Task: estimate the PET-OMat-S (machine-learned potential) result for wurtzite SiC (initial structure: wurtzite).
Answer: relative energy vs. the P3m1 polymorph 7.25 meV atom⁻¹